The (001) surface plane of tetragonal Zn₂Hf₃ (space group #139) was studied in r2SCAN meta-GGA, where its γ_surf equals 1.69 J m-2.

Within r2SCAN meta-GGA, rhombohedral W₃Ta₂Hf (space group #160) is found to have a shear modulus of 104 GPa and an E of 271 GPa.

The (010) surface plane of orthorhombic Pd₂Mg₂H (space group #64) was studied in DFT (PBEsol), where its WF equals 4.10 eV.

tetragonal NbCoF₆ (space group #139) was studied in r2SCAN+U (remark: the magnetic order is undecided), where its magnetization M equals 0.38 μB per atom.